We ran r2SCAN on Ir substituting for Co in TlCoF6 [R-3] (1 in 4) (remark: doubtful: the cell's symmetry or starting geometry may have kept it from a lower structure) and found that its substitution energy is 1.13 eV.

When Ga2In2Mg [P4/mbm, No. 127] is calculated with WC, the DOS within ~0.2 eV of EF is 0.497 states/eV per atom.

When Mo substituting for Co in HfCo2 [Fd-3m] (1 in 16) is calculated with LDA, the DOS within ~0.4 eV of EF is 1.240 states/eV per atom.

We ran PET-MAD-S 1.6 (machine-learned potential) on Au4La [I4/mmm, No. 139] and found that its G_Hill is 15.01 GPa, its Young's modulus E in the Hill approximation is 42.86 GPa, its c11 is 145.1 GPa, its c12 is 93.29 GPa, its c13 is 71.27 GPa and its c33 is 137.1 GPa.

When the (11-20) surface of Sc2SeSi [R-3m, No. 166] (7.6-Å-thick slab) is calculated with HSE06 (remark: doubtful: it includes the strain energy of another functional's geometry), the surface formation energy is 1.31 J/m2.

We ran HSE06 on a neutral Cu-on-Zn antisite (4-fold site) in Ca2Cu4Zn3Al [P-4m2] (30-atom cell, from the pure elements) (remark: doubtful: it includes the strain energy of another functional's geometry) and found that its energy of formation is 0.28 eV.

When a neutral As interstitial (As(i)) in As3CuIr4La2 [P-4m2, No. 115] (vs. pure elements, 30 atoms/cell) is calculated with MACE-MPA-0 (machine-learned potential), the energy of formation is 1.86 eV.

We ran evGW0@r2SCAN on Ge3Mg8Si [Pm-3m, No. 221] and found that its calculated band gap is 0.48 eV.